CoGa$_{2}$O$_{6}$ in No. 58, ferromagnetic
functional: optB88-vdW
net magnetization: 0.33 μB/atom

CrZn$_{12}$ in No. 204
functional: HSE12s
remark: not the ground state
net magnetization: 0.32 μB/atom

Pu2Pt2Ge in P4/mbm
functional: DFT-r2SCAN
remark: not the ground state
net magnetization: 2.03 μB/atom

O in P42/mnm, at 4.5 GPa
functional: PBEsol+D3
net magnetization: 1.00 μB/atom

Fe2Sb3 in R-3c, -1.5% biaxial strain in the (0001) plane
functional: DFT-HSE06
net magnetization: 1.05 μB/atom

F$_{6}$MnZr in No. 148
functional: PBEsol+SOC
net magnetization: 0.62 μB/atom

Fe$_{2}$Ni$_{2}$Pt$_{3}$ in No. 8
functional: DFT (LDA)
net magnetization: 1.07 μB/atom

Co3Rh2PtNi2 in Cm
functional: DFT-r2SCAN
net magnetization: 1.22 μB/atom

MgNi$_{7}$ in No. 225, -0.5% (001) biaxial strain
functional: DFT-PBEsol
remark: doubtful
net magnetization: 0.37 μB/atom

Mn$_{3}$Sn$_{2}$ in No. 62
functional: mTASK
net magnetization: 2.13 μB/atom

IrSbU in No. 216
functional: DFT-r2SCAN
net magnetization: 0.67 μB/atom

Al$_{2}$B$_{2}$Mn$_{3}$ in No. 65, ferromagnetic
functional: vdW-DF-cx
net magnetization: 0.15 μB/atom

Mn$_{3}$O$_{6}$W in No. 148
functional: optB88-vdW+U
remark: not the ground state
net magnetization: 1.50 μB/atom

Mn2C in Pnnm, orthorhombic, uniaxially strained by +1.6% along [010]
functional: MS-PBEl
net magnetization: 1.67 μB/atom

CsCl-type CoSi, (001) plane strained biaxially by -4.5%, remaining dimensions unchanged
functional: r²SCAN+SOC
net magnetization: 0.34 μB/atom

Ag$_{2}$MoNi$_{4}$Ti in No. 115
functional: DFT-HSE06
net magnetization: 0.53 μB/atom

Cr3Rh7 in C2/m, on the lattice of Cr3Pt7
functional: DFT-PBEsol
net magnetization: 0.47 μB/atom

Fe3N2 in I4/mmm, spins ferromagnetic
functional: vdW-DF
net magnetization: 1.47 μB/atom

alpha-BiFeO$_{3}$, -2% (11$\bar{2}$0) biaxial strain
functional: HISS
net magnetization: 0.00 μB/atom
experiment: BiFeO3 (perovskite): saturation moment per atom = 0.01 μB (in a saturating field, 5 K, weak ferromagnetism of canted antiferromagnet, epitaxial film, SQUID magnetometry)

KErO2 in R-3m, +0.8% uniaxial strain along [0001]
functional: DFT-r2SCAN
net magnetization: 0.75 μB/atom

Co$_{6}$PtRh in No. 187
functional: optB86b-vdW
net magnetization: 1.41 μB/atom

Mn2IrCo2PdGa2 in P-4m2, at 8 GPa
functional: DFT-r2SCAN
net magnetization: 1.17 μB/atom

Co$_{4}$Ga$_{3}$V in No. 63, at a pressure of 10 GPa
functional: DFT-PBEsol
net magnetization: 0.25 μB/atom

Co$_{4}$NiPd$_{5}$ in No. 10
functional: DFT-r2SCAN
net magnetization: 1.06 μB/atom